Calculated properties

In_6 cluster supported on a MoSe2 monolayer, putative global minimum, unreacted with the surface
functional: HSE06+D3(BJ)//r2SCAN+rVV10
remark: the same calculation in r2SCAN+rVV10 missed its lab check; a larger cell may hold a lower, longer shape
binding energy per atom against isolated adatoms (positive if bound): 0.43 eV
binding energy per atom against free atoms (positive if bound): 1.96 eV
energy to split into adsorbed clusters of 4 and 2 atoms: 1.19 eV

AlN, aluminum-site titanium, total magnetic moment 0 μB for q = +1 and 1 μB for q = 0
functional: DFT (r2SCAN)
remark: this method missed its lab check
transition level above valence band (+1/0): 3.24 eV
transition level below conduction band (+1/0): 1.67 eV

bixbyite Y2O3, aluminum–nitrogen complex (Al_Y–N_O), charge 0, spin 1/2, on the Y site with 6 O at a mean 2.28 Å, about C1 symmetry, nucleus: Y with 5 O at 2.17 to 2.36 Å and 1 N at 2.56 Å, 2.56 Å from the atom with the most spin
functional: hybrid DFT (HSE06)
remark: the isotropic part lacks core polarization
principal ⁸⁹Y hyperfine value (smallest in size): -8.80 MHz
principal ⁸⁹Y hyperfine value (middle in size): -8.85 MHz
principal ⁸⁹Y hyperfine value (largest in size): -20.0 MHz

MgAl2O4 with an amorphous structure, one N2 molecule, site of lowest insertion energy in one supercell, nearest atom of the unperturbed glass 2.54 Å from its center, tightest contact N–Mg 2.45 Å, thermal motion neglected
functional: r2SCAN+rVV10
remark: a learned potential made the glass
Bader charge of the molecule: -0.13 e
bond length in the molecule: 1.111 Å
largest displacement of an atom of the glass: 0.17 Å
strain energy of the glass: 0.16 eV

hexagonal La2O3 (P-3m1, #164), germanium–oxygen complex (Ge_La–O_i), lowest-energy configuration for each charge state
functional: hybrid DFT (HSE06)
remark: the pair may not be bound; not checked against measurements
relaxation volume (charge +1, Fermi level at the valence band top): 0.7 Å³
relaxation volume (charge +1, Fermi level at the conduction band bottom): 1.5 Å³
slope of the formation energy with tensile biaxial strain in the (001) plane (charge +1, Fermi level at the valence band top): 196 meV/%
slope of the formation energy with tensile strain under uniaxial stress along [100] (charge +1, Fermi level at the valence band top, minimum over orientations): -48 meV/%
slope of the formation energy with tensile strain under uniaxial stress along [100] (charge +1, Fermi level at the valence band top, maximum over orientations): 75 meV/%

thermal ALD of Ni2Al3 on its own Al-terminated (10-11) surface, Ni(iPr-amd)2 then Al(CH3)2Cl then H2, doses: 10 Pa for 2 s then 100 Pa for 10 s then 100 Pa for 10 s, with 5 s purges, iPr-amd: N,N'-diisopropylacetamidinate
functional: a mean-field microkinetic model on RPBE//rev-vdW-DF2 (worse than guessing on published processes)
remark: this model missed its lab check; the precursor already loosens a ligand as it lands; the model has no sink for the precursor's carbon, so any that stays limits growth; saturation is unsure, as dense layers rebuild the surface; no growth of Ni2Al3, with solid AlN favoured; that may be false, as this functional puts deposition too far uphill; the co-reactant alone keeps depositing its own metal; not yet steady
net Al growth per cycle (300 °C): 0.62 atoms/nm²
net Ni growth per cycle (300 °C): 0.00 atoms/nm²

clean Ti(0001), ordered monolayer of the thiol C18H38S (R-SH → RS* + ½ H2, R = octadecyl), molecules packed at 3.85 per nm², 2 to a cell
functional: optB88-vdW on rev-vdW-DF2 geometries
remark: not checked against measurements; r2SCAN+rVV10's magnetism here may be an artefact; without spin, though the layer may be magnetic
reaction energy per molecule (from the uncoated surface and the gas, negative if favourable): -4.93 eV

gaseous Cu(Me-amd)2, name: bis(N,N'-dimethylacetamidinato)copper
functional: binary-encounter-Bethe (BEB) theory on G0W0 levels//ωB97X-D3(BJ)
remark: not checked against measurements
peak total electron-impact ionization cross section: 35.8 Å²
electron energy at the peak of the ionization cross section: 78 eV

reaction TiI4* → TiI3* + I* on Al-terminated γ-TiAl(110) precovered with 8.8 CH3 per nm², A = 1.37 nm²
functional: r2SCAN+rVV10//rev-vdW-DF2
remark: the same calculation in rev-vdW-DF2 missed its lab check on clean surfaces' barriers; the layer has a lower arrangement that the search missed; the surface itself rearranges; the energy of spin polarization is rev-vdW-DF2's; counts from the reactant's rearranged layer; the search may have missed a lower arrangement of the layer; may include a further rebuilding of the surface; the layer is metastable; any barrier to entering the layer is left out; the slab's lower magnetic state isn't used; DFT didn't follow the whole path
energy of the transition state relative to the gas-phase reactant: -0.29 eV

the reaction MoF6* → MoF5* + F* on Si-terminated Mo3Si(110) precovered with 3.0 N(CH3)2 per nm², 1.35 nm² cell
functional: optB88-vdW//rev-vdW-DF2
remark: the same calculation in rev-vdW-DF2 missed its lab check on clean surfaces' barriers; the layer rearranges into a higher form than its reference, and a lower one may exist
activation barrier from the adsorbed reactant: 0.61 eV
energy of the transition state less that on the clean surface, both relative to the gas: -0.08 eV

rutile TiO2 (P42/mnm), Ir on Ti's site, net spin 0 μB at charge -1 and 1 μB at charge -2
functional: DD-r2SCAN
remark: depends on the cell's size
transition level above valence band (-1/-2): 3.09 eV
transition level below conduction band (-1/-2): 0.38 eV

Zn replacing Cu at the (112)[1-10] STGB in θ-CuAl2, one solute per 0.83 nm² of boundary area
functional: DFT (r2SCAN)
remark: not checked against measurements; the fracture surfaces are metastable
Rice-Wang change in the work of separation per solute atom (negative if embrittling) (solute at its most stable site on either fracture surface): -0.35 eV
change in the work of separation per area (solute at its most stable site on either fracture surface): -0.07 J/m²
free-surface segregation energy from a substitutional site in bulk CuAl2 (negative if bound) (solute at its most stable site on either fracture surface): -0.50 eV